Task: estimate the r2SCAN meta-GGA result for Ga3Rh4La2Ca (P-4m2).
Answer: field gradient Vzz (Ca) 2.94 ×10²¹ V/m², field gradient's asymmetry (Ca) 0.00, quadrupole coupling size (Ca) 2.90 MHz, highest NQR line (Ca) 0.622 MHz, field gradient Vzz (La) -5.68 ×10²¹ V/m² and field gradient's asymmetry (La) 0.11

Task: estimate the r2SCAN meta-GGA result for VUCsO6 (P21/c).
Answer: field gradient Vzz (V) 1.20 ×10²¹ V/m², field gradient's asymmetry (V) 0.79, quadrupole coupling size (V) 1.51 MHz and highest NQR line (V) 0.302 MHz

Q: What does r2SCAN meta-GGA give for ZnPtRhV (P4mm)?
A: The field gradient Vzz (V) is 0.70 ×10²¹ V/m², the field gradient's asymmetry (V) is 0.00, the quadrupole coupling size (V) is 0.881 MHz, the highest NQR line (V) is 0.189 MHz, the field gradient Vzz (Rh) is 5.32 ×10²¹ V/m² and the field gradient's asymmetry (Rh) is 0.00.

Q: What does r2SCAN meta-GGA give for CuNi12B5 (Immm)?
A: The field gradient Vzz (Cu) is -1.21 ×10²¹ V/m², the field gradient's asymmetry (Cu) is 0.55, the quadrupole coupling size (Cu) is 6.46 MHz and the highest NQR line (Cu) is 3.39 MHz.

Task: estimate the r2SCAN meta-GGA result for Cu5ZnGaAl2 (Cmc21).
Answer: field gradient Vzz (Zn) 1.80 ×10²¹ V/m², field gradient's asymmetry (Zn) 0.65, quadrupole coupling size (Zn) 5.32 MHz, highest NQR line (Zn) 1.49 MHz, field gradient Vzz (Ga) -7.86 ×10²¹ V/m² and field gradient's asymmetry (Ga) 0.08

Q: What does r2SCAN meta-GGA give for Cu3Pd3Mn (P63/m)?
A: The field gradient Vzz (Mn) is 1.93 ×10²¹ V/m², the field gradient's asymmetry (Mn) is 0.00, the quadrupole coupling size (Mn) is 15.4 MHz, the highest NQR line (Mn) is 4.61 MHz, the field gradient Vzz (Pd) is 3.74 ×10²¹ V/m² and the field gradient's asymmetry (Pd) is 0.35.

Q: What does r2SCAN meta-GGA give for Zn5Zr4Sc (P4/mmm)?
A: The field gradient Vzz (Sc) is -1.16 ×10²¹ V/m², the field gradient's asymmetry (Sc) is 0.00, the quadrupole coupling size (Sc) is 6.16 MHz and the highest NQR line (Sc) is 1.32 MHz.

Q: What does r2SCAN meta-GGA give for Y5Ni2As (I4/mcm)?
A: The field gradient Vzz (Ni) is -3.25 ×10²¹ V/m², the field gradient's asymmetry (Ni) is 0.95, the quadrupole coupling size (Ni) is 12.7 MHz, the highest NQR line (Ni) is 7.26 MHz, the field gradient Vzz (As) is 0.60 ×10²¹ V/m² and the field gradient's asymmetry (As) is 0.00.

Q: What does r2SCAN meta-GGA give for IrFeSi (Pnma)?
A: The field gradient Vzz (Fe) is -4.89 ×10²¹ V/m², the field gradient's asymmetry (Fe) is 0.65, the field gradient Vzz (Si) is 2.76 ×10²¹ V/m² and the field gradient's asymmetry (Si) is 0.42.

Q: What does r2SCAN meta-GGA give for InPtEr (P-62m)?
A: The field gradient Vzz (In) is 4.38 ×10²¹ V/m², the field gradient's asymmetry (In) is 0.77, the quadrupole coupling size (In) is 81.8 MHz and the highest NQR line (In) is 12.9 MHz.

Q: What does r²SCAN+rVV10 give for Rb4FrI5 (R-3m)?
A: The field gradient Vzz (Fr) is -8.77 ×10²¹ V/m² and the field gradient's asymmetry (Fr) is 0.00.

Task: estimate the r²SCAN+U+rVV10 result for CoCuCl3 (C2/m).
Answer: field gradient Vzz (Cu) 4.45 ×10²¹ V/m², field gradient's asymmetry (Cu) 0.76, quadrupole coupling size (Cu) 23.6 MHz, highest NQR line (Cu) 12.9 MHz, field gradient Vzz (Co) 0.42 ×10²¹ V/m² and field gradient's asymmetry (Co) 0.10

Q: What does r2SCAN meta-GGA give for Pt4MgLa2Sb3 (P-4m2)?
A: The field gradient Vzz (La) is -3.82 ×10²¹ V/m², the field gradient's asymmetry (La) is 0.82, the quadrupole coupling size (La) is 19.0 MHz, the highest NQR line (La) is 3.79 MHz, the field gradient Vzz (Mg) is 0.05 ×10²¹ V/m² and the field gradient's asymmetry (Mg) is 0.00.

Q: What does r²SCAN+rVV10 give for Ba3AsP (Cmmm)?
A: The field gradient Vzz (P) is -1.48 ×10²¹ V/m² and the field gradient's asymmetry (P) is 0.28.

Q: What does r²SCAN+rVV10 give for Pb3CaBr8 (R-3m)?
A: The field gradient Vzz (Ca) is 1.28 ×10²¹ V/m², the field gradient's asymmetry (Ca) is 0.00, the quadrupole coupling size (Ca) is 1.26 MHz and the highest NQR line (Ca) is 0.271 MHz.

Task: estimate the r2SCAN meta-GGA result for rubidium scandium double tungstate (RbScW2O8) (P-3m1).
Answer: field gradient Vzz (Rb) -4.41 ×10²¹ V/m², field gradient's asymmetry (Rb) 0.00, quadrupole coupling size (Rb) 14.2 MHz, highest NQR line (Rb) 7.12 MHz, field gradient Vzz (Sc) -0.91 ×10²¹ V/m² and field gradient's asymmetry (Sc) 0.00

Task: estimate the r²SCAN+rVV10 result for C12H14N10O (P-1).
Answer: field gradient Vzz (O) -14.1 ×10²¹ V/m², field gradient's asymmetry (O) 0.87, quadrupole coupling size (O) 8.71 MHz and highest NQR line (O) 2.35 MHz

Q: What does r2SCAN meta-GGA give for Pa2GeSbH2 (P-3m1)?
A: The field gradient Vzz (Ge) is 0.36 ×10²¹ V/m², the field gradient's asymmetry (Ge) is 0.00, the quadrupole coupling size (Ge) is 1.71 MHz, the highest NQR line (Ge) is 0.285 MHz, the field gradient Vzz (Sb) is 0.058 ×10²¹ V/m² and the field gradient's asymmetry (Sb) is 0.00.

Task: estimate the r2SCAN meta-GGA result for Pt3Ni2Y (P6/mmm).
Answer: field gradient Vzz (Y) 5.55 ×10²¹ V/m², field gradient's asymmetry (Y) 0.00, field gradient Vzz (Ni) 1.35 ×10²¹ V/m², field gradient's asymmetry (Ni) 0.00, quadrupole coupling size (Ni) 5.29 MHz and highest NQR line (Ni) 2.65 MHz

Q: What does r²SCAN+rVV10 give for ordered Rb1.5Li0.5PuSe3 (C2/m)?
A: The field gradient Vzz (Li) is 0.036 ×10²¹ V/m², the field gradient's asymmetry (Li) is 0.32, the quadrupole coupling size (Li) is 0.035 MHz and the highest NQR line (Li) is 0.018 MHz.

Q: What does r²SCAN+rVV10 give for C14H12AgN3O5 (P-1)?
A: The field gradient Vzz (Ag) is 17.7 ×10²¹ V/m² and the field gradient's asymmetry (Ag) is 0.65.

Task: estimate the r2SCAN meta-GGA result for GaAuCu2 (I-4m2).
Answer: field gradient Vzz (Ga) -0.32 ×10²¹ V/m², field gradient's asymmetry (Ga) 0.00, quadrupole coupling size (Ga) 1.30 MHz and highest NQR line (Ga) 0.652 MHz

Task: estimate the r2SCAN meta-GGA result for Ba2Pt6InGe (C2/m).
Answer: field gradient Vzz (Ba) 2.51 ×10²¹ V/m², field gradient's asymmetry (Ba) 0.43, quadrupole coupling size (Ba) 14.3 MHz, highest NQR line (Ba) 7.37 MHz, field gradient Vzz (In) -22.1 ×10²¹ V/m² and field gradient's asymmetry (In) 0.16

Task: estimate the r2SCAN meta-GGA result for TaCrPd6 (P4/mmm).
Answer: field gradient Vzz (Ta) -3.81 ×10²¹ V/m², field gradient's asymmetry (Ta) 0.00, quadrupole coupling size (Ta) 292 MHz, highest NQR line (Ta) 62.5 MHz, field gradient Vzz (Cr) -1.97 ×10²¹ V/m² and field gradient's asymmetry (Cr) 0.00

Q: What does r²SCAN+U give for brownmillerite dicalcium ferrite?
A: The field gradient Vzz (Ca) is 2.91 ×10²¹ V/m², the field gradient's asymmetry (Ca) is 0.45, the quadrupole coupling size (Ca) is 2.88 MHz and the highest NQR line (Ca) is 0.603 MHz.

Task: estimate the r2SCAN meta-GGA result for ZnPd3 (P63/mmc).
Answer: field gradient Vzz (Pd) -0.86 ×10²¹ V/m², field gradient's asymmetry (Pd) 0.39, quadrupole coupling size (Pd) 13.7 MHz, highest NQR line (Pd) 3.98 MHz, field gradient Vzz (Zn) 0.19 ×10²¹ V/m² and field gradient's asymmetry (Zn) 0.00

Q: What does r2SCAN meta-GGA give for TiLaSe3 (Pnma)?
A: The field gradient Vzz (La) is -2.73 ×10²¹ V/m², the field gradient's asymmetry (La) is 0.65, the quadrupole coupling size (La) is 13.6 MHz, the highest NQR line (La) is 2.78 MHz, the field gradient Vzz (Ti) is 4.35 ×10²¹ V/m² and the field gradient's asymmetry (Ti) is 0.05.

Q: What does r²SCAN+rVV10 give for SrKPSe4 (P21/m)?
A: The field gradient Vzz (K) is 0.93 ×10²¹ V/m², the field gradient's asymmetry (K) is 0.95, the quadrupole coupling size (K) is 1.36 MHz, the highest NQR line (K) is 0.778 MHz, the field gradient Vzz (Sr) is -3.18 ×10²¹ V/m² and the field gradient's asymmetry (Sr) is 0.63.

Task: estimate the r²SCAN+rVV10 result for Cs3CdCl5 (I4/mcm).
Answer: field gradient Vzz (Cd) -1.91 ×10²¹ V/m² and field gradient's asymmetry (Cd) 0.00

Task: estimate the r2SCAN meta-GGA result for IrBa2KO4 (I4/mmm).
Answer: field gradient Vzz (K) 6.19 ×10²¹ V/m², field gradient's asymmetry (K) 0.02, quadrupole coupling size (K) 9.03 MHz, highest NQR line (K) 4.51 MHz, field gradient Vzz (Ba) -5.94 ×10²¹ V/m² and field gradient's asymmetry (Ba) 0.65

Task: estimate the r²SCAN+rVV10 result for KAtCl4 (I4/mcm).
Answer: field gradient Vzz (Cl) 20.9 ×10²¹ V/m², field gradient's asymmetry (Cl) 0.02, quadrupole coupling size (Cl) 41.3 MHz and highest NQR line (Cl) 20.6 MHz

Task: estimate the r2SCAN meta-GGA result for Nb2CSe (P63/mmc).
Answer: field gradient Vzz (Nb) 4.33 ×10²¹ V/m², field gradient's asymmetry (Nb) 0.00, quadrupole coupling size (Nb) 33.5 MHz, highest NQR line (Nb) 5.58 MHz, field gradient Vzz (C) 0.39 ×10²¹ V/m² and field gradient's asymmetry (C) 0.00